First-principles data

- HfZr<sub>4</sub>Ta<sub>2</sub>N<sub>7</sub> (space group C2/m, monoclinic): TPSS (remark: doubtful: it includes the strain energy of another functional's geometry) ΔE<sub>f</sub> -1.60 eV atom⁻¹